Calculated properties

At the HSE06 level, selenium at a substitutional site paired with a nickel interstitial in diamond cubic silicon (charge +1, spin 1/2, about Cs symmetry, nucleus: Ni with 5 Si at 2.31 to 2.41 Å and 1 Se at 2.43 Å, part of the defect, 4.6 Å from the atom with the most spin) (remark: not checked against measurements; probably depends on the cell's size) shows a quadrupole coupling eQVzz/h of ⁶¹Ni of -7.47 MHz and a field-gradient asymmetry η of 0.01.